DFT results

Pt diffusion in Cu (bulk)
functional: r²SCAN
remark: this method missed its lab check
migration energy of the Pt–vacancy pair on Cu sites: 1.19 eV